Computed values

According to LDA, orthorhombic AgCs2CuO2 (No. 69) has a conduction-band effective mass of 0.39 mₑ.

According to PBEsol, the (111) surface of Rb2NbCl6 (Fm-3m) (17.2 Å film) has a surface energy σ of 0.07 J/m2.

According to r²SCAN, Fe substituting for Ga (site 1 of 6) in InGa6P3As4 (R3m) (1 in 18) has a length of lattice vector a of 3.988 Å, a c-axis lattice parameter of 68.34 Å, an average nearest-neighbor distance at the 4-coordinate dopant site of 2.386 Å and a relative variation of the volume per atom of -0.068 %.

According to HSE12s, the (001) surface plane of tetragonal lithium scandium tetrafluoride (No. 88) (7.5 Å thick film) has an electron affinity χ of 2.17 eV.

At the PBEsol level, the (101) surface plane of tetragonal Fe4RuV5 (No. 123) (8.5 Å thick film) (remark: doubtful) shows a calculated Eg of 0.00 eV.

According to CHGNet 0.3.0 (machine-learned potential), the (001) surface plane of orthorhombic iron diantimonide (No. 58) (6.2 Å thick film) has a surface energy σ of 0.50 J/m2.

At the r²SCAN level, orthorhombic Ca10PbSb5 (No. 38) (two widely spaced dopants) shows a length of lattice vector a of 13.92 Å, a b-axis length of 15.85 Å, a c-axis lattice parameter of 9.106 Å and a minimum distance between the two lead atoms of 6.961 Å.

At the mBEEF level, the (100) surface plane of orthorhombic Nb2Pd (No. 69) (9.0 Å thick film) shows a workfunction of 3.80 eV.

At the LDA level, the C_i^{0} defect in orthorhombic NTiZr2 (No. 71) (36-site supercell) shows a DOS within ~0.4 eV of EF of 0.739 states/eV per atom.

At the LDA level, orthorhombic AgInSe3Sn (No. 63) shows a conduction-band effective mass of 0.24 mₑ.

According to MACE-MPA-0 (machine-learned potential), MgLa2Co2 (Immm) (remark: doubtful: it relaxed to a cell whose proportions differ from the given one's by over 8%) has a volume of 22.5 Å^3/atom.

According to r²SCAN, the (010) surface plane of orthorhombic Hf3InTi2 (No. 65) (19.8 Å thick film) has a calculated Eg of 0.00 eV.

According to r²SCAN+SOC, tetragonal GeHf2 (No. 140) has a DOS within ~0.4 eV of EF of 0.380 states/eV per atom.

According to r²SCAN, Y2PdAs2 (P63mc) has a length of lattice vector a of 4.255 Å, a c-axis lattice parameter of 14.05 Å, a ρ_calc of 6.543 g/cc, a mean nearest-neighbor separation of 2.753 Å and a minimum distance between any two atoms of 2.472 Å.

At the HSE06 level, the Co_Mg^{0} defect in cubic CoMg (No. 227) (24-site supercell, μ_Co at the Co-rich limit) (remark: doubtful: it includes the strain energy of another functional's geometry) shows an energy of formation of -0.58 eV.

According to LDA, the (010) surface plane of orthorhombic AlCa2Si (No. 38) (15.5 Å thick film) has a surface energy σ of 1.03 J/m2.

At the optB88-vdW level, the Ca_Y defect (site 1 of 2) in orthorhombic CY3 (No. 71) (1 of 27 replaced) (remark: doubtful: it includes the strain energy of another functional's geometry) shows an energy of substitution of 0.53 eV.

At the HSE06 level, C substituting for P (site 2 of 2) in La6As2P3S (P-1) (1 in 9) shows a DOS within ~0.4 eV of EF of 0.149 states/eV per atom.

According to r²SCAN, a neutral Al vacancy in InAl2As3 (Cmc21) (36-atom cell) (remark: doubtful: the moment doesn't fit the electron count, so bands are partly filled on this k-mesh) has a total spin moment per cell of 1.222 μB and a maximum site-projected spin moment of 0.340 μB.

According to r²SCAN, the Pb_In defect in cubic InMn4Nb (No. 216) (1 of 4 replaced) (remark: doubtful) has a DOS within ~0.4 eV of EF of 0.721 states/eV per atom, a spin polarization around the Fermi energy of -24.53 %, a total spin moment per cell of 21.68 μB and a maximum site-projected spin moment of 3.653 μB.

At the vdW-DF-cx level, the N_i^{0} defect in tetragonal Al3Co2Ni (No. 123) (24-site supercell) shows a DOS within ~0.4 eV of EF of 0.469 states/eV per atom.

According to r²SCAN, the (11-20) surface plane of rhombohedral F6RuTl (No. 166) (11.6 Å thick film) has a total magnetic moment per atom of 0.38 μB/atom.

According to HISS, the (001) surface of Cr2Rh3 (I4/mmm) (9.1 Å film) has a calculated Eg of 0.00 eV.

According to HSE06, monoclinic C6MoN2Ti6V (No. 6) has a DOS within ~0.4 eV of EF of 0.271 states/eV per atom.